Simulation summary

compound & symmetry & system & functional & computed smallest direct gap [eV] \\
\hline
C2ZnN2 & I-42d & at 4 GPa & DFT-PBEsol & 5.016 \\
Cl$_{7}$IMo$_{2}$O$_{2}$ & P1 & +1.5% biaxial strain in the (100) plane, other dimensions held & hybrid DFT (HSE06) & 1.300 \\